Calculated properties

MACE-MPA-0 (machine-learned potential) predicts that monoclinic In$_3$GaSb$_3$P (space group Pm, no. 6) has a bulk modulus of 46 GPa.